Computed values

AlGaInTe3 (Cm) / rev-vdW-DF2 / energy of mixing from Ga2AlTe3 and In2AlTe3 in the C2/m structure 7.434 meV/atom